We ran SevenNet-0 (machine-learned potential) on Hf₂ScPdCu₂Zn₃ in Amm2 and found that its vt (polycrystal) is 1.557 km/s and its θD^el is 206.2 K. When TiWCo4Ru2Al4 in Pmm2 is calculated with PET-OMat-S (machine-learned potential), the vt (polycrystal) is 3.196 km/s and the θD^el is 453.7 K. When Ca₆SeTeS₄ in C2 is calculated with DFT (r2SCAN), the vt (polycrystal) is 3.451 km/s and the θD^el is 387.6 K. We ran MACE-MPA-0 (machine-learned potential) on Ta3NbIr5 in Imm2 and found that its vt (polycrystal) is 2.350 km/s and its θD^el is 312.5 K. We ran PET-OMAD-S (machine-learned potential) on Pb₆Sn₆S₈Te₃Se in Cm and found that its vt (polycrystal) is 1.870 km/s and its θD^el is 207.9 K. We ran PET-OMat-S (machine-learned potential) on Co₄Al₂SiGe₃ in Cm and found that its vt (polycrystal) is 3.251 km/s and its θD^el is 455.1 K. We ran PET-OMAD-S (machine-learned potential) on Pd₅PtB₄ in C2 and found that its vt (polycrystal) is 2.608 km/s and its θD^el is 384.3 K. When Co₂WSiGe in Cmcm is calculated with BEEF-vdW, the vt (polycrystal) is 2.072 km/s and the θD^el is 296.5 K. When BaSr2Bi2 in P-3m1 is calculated with DFT (PBEsol), the vt (polycrystal) is 1.479 km/s and the θD^el is 142.4 K. We ran PET-OMat-S (machine-learned potential) on Cr₄AgZnTe₄Se₄ in Imm2 and found that its vt (polycrystal) is 1.793 km/s and its θD^el is 207.8 K. When Hf₈ZrTi₃N₄ in C2/m is calculated with PET-MAD-S 1.6 (machine-learned potential), the vt (polycrystal) is 2.600 km/s and the θD^el is 338.7 K. When MnAl₃ in P4₂/mnm is calculated with DFT (PBEsol), the vt (polycrystal) is 4.450 km/s and the θD^el is 584.3 K. When La₂Cu₄AsP₃ in Amm2 is calculated with MACE-MPA-0 (machine-learned potential), the vt (polycrystal) is 2.349 km/s and the θD^el is 301.8 K. When Na₄In₄AsP₃ in P1 is calculated with SevenNet-l3i5 (machine-learned potential), the vt (polycrystal) is 1.758 km/s and the θD^el is 196.1 K. When MnPd₂Au₃Ni₆ in Pmm2 is calculated with MACE-MPA-0 (machine-learned potential), the vt (polycrystal) is 1.598 km/s and the θD^el is 224.4 K. We ran PET-OMat-S (machine-learned potential) on Y₇Ni₂TeSe in Imm2 and found that its vt (polycrystal) is 2.377 km/s and its θD^el is 267.8 K. When CaMgO₄ in P2₁/c is calculated with SevenNet-l3i5 (machine-learned potential), the vt (polycrystal) is 3.566 km/s and the θD^el is 527.1 K. We ran PET-OMat-S (machine-learned potential) on LaLuCr₂CSi₂ in Cmcm and found that its vt (polycrystal) is 3.215 km/s and its θD^el is 403.8 K. We ran DFT (r2SCAN) on AgPb₂ClBr₄ in C2/m and found that its vt (polycrystal) is 1.359 km/s and its θD^el is 149.0 K. When Sn₄PbGe₃Se₂Te₆ in Pm is calculated with PET-MAD-S 1.6 (machine-learned potential), the vt (polycrystal) is 1.692 km/s and the θD^el is 179.1 K. When BaSrVO₄ in Cmcm is calculated with PET-OMat-S (machine-learned potential), the vt (polycrystal) is 3.138 km/s and the θD^el is 422.7 K. We ran PET-OMat-S (machine-learned potential) on FeRuZn6 in Cmcm (remark: not the ground state) and found that its vt (polycrystal) is 2.630 km/s and its θD^el is 364.6 K. We ran MACE-MPA-0 (machine-learned potential) on LiMgLa₂Rh₂Si₄ in C222 and found that its vt (polycrystal) is 2.905 km/s and its θD^el is 364.7 K. When La₂CuAuIn₆ in Amm2 is calculated with hybrid DFT (HSE06), the vt (polycrystal) is 1.942 km/s and the θD^el is 221.6 K.